DFT results

Cd4HgSeTe4 (space group #160) was studied in PET-OMat-S (machine-learned potential), where its lowest ω_opt(Γ) (< 0 if imaginary) equals 18.87 1/cm, its directionally averaged lattice thermal conductivity κ_L at 300 K equals 1.696 W/(m K), its in-plane (⊥ c) lattice thermal conductivity at 300 K equals 1.852 W/(m K), its lattice thermal conductivity κ_L along c at 300 K equals 1.384 W/(m K) and its isotopically pure lattice thermal conductivity κ_pure at 300 K, averaged over x, y and z equals 1.711 W/(m K).